K2BrCl5 [No. 2]; r²SCAN+rVV10; computed smallest direct band-gap energy Eg,dir 2.14 eV